First-principles data

r2SCAN+rVV10 with HSE06 band edges run on P63/mmc Ta2AlC(0001) on Pmc21 AlGaN2(010) [wurtzite (10-10)] (remark: this method failed a lab check: a barrier's change between two metals on one substrate) finished: n-type barrier height = 1.92 eV, p-type barrier height = 2.47 eV